Simulation summary

HSE predicts that Zn2AlPN4 in I-4, No. 82 has a volume of 10.4 Å³ per atom.